Calculated properties

## BrF2 in P1, triclinic
hybrid DFT (HSE06) results
computed electronic band gap: 3.91 eV

## CuMnF4 in C2/m, monoclinic
r²SCAN+U results
energy above the convex hull of competing phases: 37 meV per atom

## NiSnAs in Pmn21, orthorhombic
DFT (r2SCAN) results
volume per atom: 18.3 A^3/atom

## TiVF6 in Fm-3m, cubic, element: Ti
PBEsol+U+V results
average Hubbard interaction ⟨U⟩ by the linear-response (LR) method: 5.64 eV
average metal–ligand intersite Hubbard V from linear response: 1.45 eV
d-projected weight at the valence-band maximum (VBM) within PBEsol+U+V: 79 %

## BaZnGe2Se6 in P1, triclinic
HSEsol results
volume per atom: 26.1 A^3/atom

## LaMg3Sb3 in P63/mmc, hexagonal
hybrid DFT (HSE06) results
computed E_g^dir: 1.65 eV

## Li3Ca3SbAs2 in P-62m, hexagonal
DFT (r2SCAN) results
total magnetic moment per atom: 0.00 μB/atom

## KCuO in I4/mmm, tetragonal
r²SCAN+rVV10 results
mass density: 3.43 g/cm^3
energy above the convex hull of competing phases: -59 meV per atom
cohesive energy: 3.73 eV per atom
experiment: KCuO (KAgO type, I-4m2): density = 3.27 g/cm³ (directly measured density)

## RbNa2BO3 in Pmmn, orthorhombic
G0W0 with the Bethe-Salpeter equation (from r²SCAN) results
remark: estimated for the indirect exciton, with the direct one at 5.78 eV
computed G0W0+BSE optical gap: 5.50 eV

## Ba2LaAg5S6 in C2/m
r²SCAN+rVV10 results
total magnetic moment per atom: 0.00 μB/atom

## TaBS in Cmcm, orthorhombic
r²SCAN+rVV10 results
E_f: -0.64 eV per atom

## Ca2MgMn2P2O2 in I4/mmm, tetragonal
DFT (r2SCAN) results
E_f: -1.89 eV per atom